Simulation summary

Crystal	Symmetry	System	Method	Remark	Result	experimental value
hexagonal AlTi₄SiN₂	P6̄m2, hexagonal	-	HISS	-	DOS within ~0.4 eV of EF 0.329 states/eV per atom	-
orthorhombic Zn₄Pt₄Sr₃	Immm, orthorhombic	Zn_Pt⁰ (3-fold site), 33-atom cell	AM05	-	DOS within ~0.4 eV of EF 0.367 states/eV per atom	-
monoclinic gallium(III) sulfide	Cm, monoclinic	Ge_Ga (site 4 of 4), 1 in 12	mBEEF	doubtful: it includes the strain energy of another functional's geometry	ΔE_sub 2.27 eV	-
Bi2Te2O7	C2/m	-	MACE-MPA-0+D3(BJ) (machine-learned potential)	-	atomic volume 16.0 A^3/atom	-
tetragonal ZnSc₂Mg	P4mm, tetragonal	(110) slab, 8.9 Å film	r2SCAN-L	doubtful: it includes the strain energy of another functional's geometry	γ_surf 1.06 J/m2	-
orthorhombic GaMn₂	Fmmm, orthorhombic	-	HSE	-	theoretical E_gap 0.00 eV	GaMn2 (tetragonal DO22, I4/mmm): band gap = 0 eV (a metal, no gap)
Gd2O2Te	I4/mmm	(101) surface, 3.7 Å film	EV93	-	theoretical E_gap 1.32 eV	-
stannite silver zinc tin sulfide	-	Ru_Ag, 1 in 10	DD-r2SCANH	doubtful	theoretical largest Eg near the Fermi energy 0.712 eV; theoretical occupied-unoccupied gap 0.712 eV	-
orthorhombic RhIrTi₂	Cmcm, orthorhombic	-	PET-MAD-S 1.6 (machine-learned potential)	without LO-TO splitting	maximum zone-center phonon frequency (no LO-TO splitting) 269 cm⁻¹	-
3R-copper aluminum oxide	-	As_O, 1 in 14	HISS	doubtful: the run may have ended in a false, metastable or unconverged electronic or spin state	theoretical largest Eg near the Fermi energy 2.009 eV; theoretical occupied-unoccupied gap 0.000 eV; max. atomic spin moment ms 0.260 Bohr magnetons	-
rhombohedral Nb₃HfCa₄N₈	R3̄m, rhombohedral	O_N (next to 3 Ca and 3 Nb), 6.25% O	r²SCAN	-	lattice parameter along the a axis 6.405 Å; lattice constant c 16.63 Å; mean dopant–neighbour distance over the 6 closest atoms 2.358 Å; atomic volume change ΔΩ/Ω0 0.106 %	-
tetragonal Ga₃In	I4/mmm, tetragonal	(100) slab, 10.2 Å film	r²SCAN	-	γ_surf 0.53 J/m2	-